crystal & space group & case & method & result \\
\hline
BRu & I4$_{1}$md & 99Ru Mössbauer spectrum & DFT-r2SCAN & Ru Mössbauer shift δ (w.r.t. Ru metal) -0.21 mm/s; quadrupole coupling eQV_zz at the Ru site -0.28 mm/s; EFG tensor eigenvalue V$_{zz}$ for Ru -3.65 ×10²¹ V/m²; EFG asymmetry parameter η at the Ru site 0.91 \\
Fe$_{2}$I$_{8}$Pd & C2/m & - & r²SCAN+U+rVV10 shifted to the HSE06 gap & calculated absorption onset relative to the band gap 0.07 eV; threshold energy for direct absorption of 10 per micrometer 2.18 eV; absorption coefficient at 589 nm from direct transitions 5.8 per μm; ideal PCE at 0.5 μm absorber thickness (direct transitions only) 24.3 % \\
Ge$_{4}$Sr$_{3}$ & Immm & - & DFT-r2SCAN & density of states at the Fermi level 0.40 per eV per atom \\
F$_{5}$Ge$_{4}$O$_{29}$Y$_{14}$ & P1 & - & DFT-r2SCAN & hole effective mass along a 2.3 m_e \\
H$_{6}$InIr & C2 & - & DFT-r2SCAN & r²SCAN bandgap excluding SOC 2.91 eV \\
CaAg3O4 & Pm-3n & - & DFT-r2SCAN & calculated band gap 0.00 eV \\
AuBr$_{6}$Mn & C2/m & - & r²SCAN+U+rVV10 & mean net atomic charge of Mn from Bader analysis 1.42 e; mean net atomic charge of Au from Bader analysis 0.53 e; mean net atomic charge of Br from Bader analysis -0.32 e \\
RbS$_{3}$Sb & P2$_{1}$ & - & DFT-HSE06 & calculated band gap 2.49 eV \\
BaCu2(AsO4)2 & P-1 & - & r²SCAN+U & net spin moment 0.00 Bohr magnetons per atom \\
Ge$_{2}$SbTi$_{5}$ & I4/mcm & - & DFT-r2SCAN & ε′(633 nm) 4.2; imaginary part of the dielectric function at 633 nm 18 \\
Ac$_{2}$InNaTe$_{4}$ & P2/m & - & DFT-HSE06 & calculated min. direct gap 1.53 eV; calculated band gap in the presence of spin-orbit coupling 1.05 eV; calculated minimum direct band gap with spin-orbit coupling 1.49 eV \\
Mn3Ga4 & C2/m & - & DFT-r2SCAN & bulk elastic modulus 80 GPa \\
F$_{5}$O$_{2}$Y$_{3}$ & Pnma & - & DFT-r2SCAN & calculated min. direct gap 6.49 eV \\
Ag$_{2}$Ba$_{2}$CuF$_{14}$Mg & P$\bar{1}$ & - & r²SCAN+U & EFG tensor eigenvalue V$_{zz}$ for Mg 1.00 ×10²¹ V/m²; EFG asymmetry parameter η at the Mg site 0.40; modulus of the magnesium nuclear quadrupole coupling e²Qq/h 4.80 MHz; highest Mg NQR frequency 1.40 MHz \\
Co$_{3}$Sr$_{2}$ & P$\bar{3}$m1 & - & r²SCAN+rVV10 & maximum sphere-projected spin moment 1.81 μ_B \\
SnGeTe2 & R3m & 119Sn Mössbauer spectrum & r²SCAN+rVV10 & δ(Sn) relative to CaSnO$_{3}$ or SnO$_{2}$ 3.30 mm/s; quadrupole splitting ΔE$_{Q}$ of Sn 0.54 mm/s; EFG tensor eigenvalue V$_{zz}$ for Sn -6.50 ×10²¹ V/m²; EFG asymmetry parameter η at the Sn site 0.00 \\